First-principles data

## monoclinic MoHf<sub>2</sub>O<sub>7</sub> in P2<sub>1</sub>, No. 4
r2SCAN+rVV10 results
density: 7.97 g/cm^3
atomization energy per atom: 7.04 eV atom⁻¹

## Cd2AuSbS4 in P-3m1
r²SCAN results
bulk modulus: 58 GPa

## orthorhombic MoNiCa<sub>2</sub>O<sub>6</sub> in Cmc2<sub>1</sub>, No. 36
r2SCAN+U results
theoretical direct band gap: 1.36 eV

## orthorhombic Pt<sub>3</sub>Y<sub>2</sub>Si in Pmc2<sub>1</sub>, No. 26, treated as non-magnetic
r²SCAN results
density: 11.59 g/cm^3
atomization energy per atom: 6.27 eV atom⁻¹
DOS(E<sub>F</sub>): 0.454 per eV per atom